Simulation summary

[RPBE//r2SCAN+rVV10] β-Si3N4(0001) with 6.0 F and 6.0 NH per nm², etch step (*N)2SiF2 + COF2(g) → (*N)SiF3 + *N(COF) (COF2 breaking the Si-N back bond; once the site has reacted with 1 HF; the site also has a dative bond to *NH2), 1.50 nm² cell (remark: r2SCAN+rVV10 missed its lab check on barriers): activation energy from the adsorbed state = 2.01 eV, saddle-point energy relative to the separated-reactant asymptote = 2.16 eV, activation energy of the reverse reaction = 0.78 eV, overall activation barrier ΔE‡ (largest uphill difference between any state and a subsequent one) = 2.16 eV
[RPBE//r2SCAN+rVV10] CuCl(110), ligand transfer Cl* + SiI(CH3)3 → I* + SiCl(CH3)3, which hands I to a top Cu atom (originally bonded to 3 Cl), 1.60 nm² cell (remark: r2SCAN+rVV10 missed its lab check on barriers; the whole slab distorted, so it may not be the real surface): activation energy from the adsorbed state = 1.16 eV, saddle-point energy relative to the separated reactants = 1.46 eV, transition-state energy relative to the adsorbed products = 1.05 eV, overall activation energy with desorption included, taken as the largest climb from any state to a later one = 1.46 eV
[rev-vdW-DF2//r2SCAN+rVV10] bare Ge(111), with adatoms and rest atoms (2×2), etch step CH3Cl(g) → CH3 (on 1 Ge) + Cl (on 1 Ge) (CH3Cl breaking its C-Cl bond), 1.66 nm² cell (remark: not checked against measurements): activation energy from the adsorbed state = 0.72 eV, saddle-point energy relative to the separated-reactant asymptote = 0.37 eV, activation energy of the reverse reaction = 2.09 eV, overall activation barrier ΔE‡ (largest uphill difference between any state and a subsequent one) = 0.72 eV
[r2SCAN+rVV10] α-cristobalite SiO2(101) with 4.9 Q3 silanols (single Si-OH) per nm², reaction O-La(C5H5)2* + O3 → O-La(C5H5)(C5H5O3)* (oxidant's insertion; following O-H* + LaCp3 → O-La(C5H5)2* + CpH; the grafted La is bonded to two O and two OH of the surface), slab model with a 1.63 nm² lateral cell (remark: not checked against measurements; one determinant describes ozone poorly; other bonds change too): activation barrier from an intermediate = 0.64 eV, ΔE_TS with reactants at infinite separation as reference = -0.25 eV, E_a,rev (from an intermediate) = 0.66 eV
[HSE06-D3(BJ)//r2SCAN+rVV10 with a CCSD(T) cluster correction] H-passivated Si(111), reaction GeH3SiH3(g) + H* → GeH3* + SiH4(g) (exchange with a surface group; the molecule's Ge atom gives one of its own H atoms to the leaving group, and takes the surface's) at a surface Si atom, simulation box cross-sectional area: 1.15 nm2 (remark: not checked against measurements): activation energy from the adsorbed state = 1.59 eV, saddle-point energy relative to the reactant asymptote = 1.28 eV, reverse energy barrier from the product state before desorption = 1.91 eV, effective barrier with desorption included (largest climb from any state to a later one along the reaction path) = 1.59 eV
[HSE06-D3(BJ)//r2SCAN+rVV10] hydroxylated hexagonal La2O3(0001) with a surface OH concentration of 10.0 × 10¹⁴ cm⁻², reaction O-H* + O-AlMeCl* → (O)2AlCl* + CH4 (later ligand exchange; following O-H* + AlMe2Cl → O-AlMeCl* + CH4; the grafted Al is bonded to one O and one OH of the surface), slab model with a 1.20 nm² lateral cell (remark: r2SCAN+rVV10 missed its lab check on barriers): activation energy = 1.91 eV, energy barrier of the reverse surface reaction, from adsorbed products = 0.91 eV
[HSE06-D3(BJ)//r2SCAN+rVV10] adsorbate-free GaSb(110), reaction Te(C2H5)2(g) → TeC2H5* + C2H5* (dissociative adsorption; TeC2H5 goes to the Sb atom and C2H5 to the Ga atom) at two bonded surface atoms (bare Ga and bare Sb), slab model with a 1.58 nm² lateral cell (remark: r2SCAN+rVV10 missed its lab check on barriers): activation energy from the adsorbed state = 1.88 eV, ΔE_TS with reactants at infinite separation as reference = 0.24 eV, reverse reaction barrier = 1.20 eV
[HSE06-D3(BJ)//r2SCAN+rVV10] hydroxylated monoclinic HfO2(-111), with 2.3 terminal OH and 2.3 bridging OH per nm², reaction O-TaCl4* + H2O → O-TaCl3(OH)* + HCl (co-reactant's ligand exchange; following O-H* + TaCl5 → O-TaCl4* + HCl; the grafted Ta is bonded to two O of the surface), 1.31 nm² cell (remark: r2SCAN+rVV10 missed its lab check on barriers; a higher saddle may lie on the way; the barrier may be largely the molecule's release from another site; the products lie above the transition state; the reference surface relaxed to a lower form; the saddle covers only part of the step; the surface rearranged as it relaxed): activation energy from the adsorbed state = 1.25 eV, saddle-point energy relative to the reactant asymptote = -0.21 eV, effective barrier with desorption included (largest climb from any state to a later one along the reaction path) = 1.65 eV
[HSE06-D3(BJ)//r2SCAN+rVV10] fluorinated beta-phase Ga2O3(010) carrying 2.9 on-top F and 8.7 bridging F per nm², etch step *GaF2 + HCl(g) → *GaF2-Cl + H (on 1 O) (HCl splitting its H-Cl bond), at a site with one Ga that starts bonded to F at 1.75, F at 1.99, O at 1.87, O at 1.87 and O at 2.05 Å, 1.37 nm² cell (remark: not checked against measurements; the surface is metastable, as it has a lower form): activation energy from the adsorbed state = 0.52 eV, saddle-point energy relative to the separated-reactant asymptote = -0.10 eV, activation energy of the reverse reaction = 0.54 eV
[r2SCAN+rVV10] otherwise clean Si(001)-(2×1) with rebonded SB step edges, reaction Br* + H* → HBr(g) (recombinative desorption) at the two atoms of the upper terrace's last dimer (Ge-Br and Ge-H), slab model with a 4.73 nm² lateral cell (remark: this method missed its lab check on barriers; a structure isn't fully relaxed; no saddle was found; the steps were kept buckled, though a level form with spins is lower in some methods): activation energy = 2.12 eV
[r2SCAN+rVV10] non-crystalline SiOₓ of composition x = 1.5 (Si44O66 cell), reaction Si-O + NH3 → Si-NH2 + H-O of one molecule with one Si-O bond, for the bond that gave the lowest TS in the search (remark: barely checked against measurements; the glass is a bond-switching model; probably about 0.2 eV too low, to judge by coupled cluster on molecules): activation energy relative to the molecule's lowest-energy state next to the bond = 1.04 eV
[RPBE//r2SCAN+rVV10] clean GaAs(001)-c(4×4)β surface, reaction In(CH3)3(g) → In(CH3)2* + CH3* (dissociative adsorption) at the two atoms of one dimer (bare As and bare As), central dimer of the block, 1.28 nm² surface cell (remark: r2SCAN+rVV10 missed its lab check on barriers): activation energy from the adsorbed state = 1.37 eV, ΔE_TS with reactants at infinite separation as reference = 1.58 eV, reverse reaction barrier = 1.71 eV, E_a,overall (largest energy increase from any state to a later one) = 1.58 eV
[rev-vdW-DF2//r2SCAN+rVV10] InAs (110) surface, otherwise clean, reaction In(CH3)2* → InCH3* + CH3* (decomposition of an adsorbed fragment; the group's CH3 moves to a surface In atom that is three or more bonds from its site, and its In atom bonds to a surface In atom that is bonded to its site) at two bonded surface atoms (In-CH3 and As-In(CH3)2), slab model with a 1.57 nm² lateral cell (remark: r2SCAN+rVV10 missed its lab check on barriers): activation energy = 0.58 eV, reverse reaction barrier = 0.29 eV
[HSE06-D3(BJ)//r2SCAN+rVV10] clean Y2O3(111) surface of the bixbyite phase, ligand transfer O* + SiF4 → O-SiF3* + F*, which hands F to a top Y atom (originally bonded to 5 O), periodic surface cell, 1.94 nm² in area (remark: not checked against measurements; the barrier may be largely the molecule's release from another site; the ligand ends on another atom): activation energy from the adsorbed state = 0.32 eV, saddle-point energy relative to the separated reactants = -2.18 eV, E_a,rev = 0.67 eV
[r2SCAN on r2SCAN+rVV10 geometries] GeO2 in non-crystalline form, reaction Ge-O + NH3 → Ge-NH2 + H-O of one molecule with one Ge-O bond, site selected as typical, Ge–O distance 1.77 Å, first shell of 4 O for the attacked Ge and 2 Ge for the leaving O, Ge–O–Ge = 113° (remark: barely checked against measurements; a learned potential made the glass; other bonds change too; probably about 0.2 eV too low, to judge by coupled cluster on molecules; includes the molecule's move from another atom, where it may react more easily; the attacked bond doesn't fully break): activation energy relative to the molecule's lowest-energy state next to the bond = 2.16 eV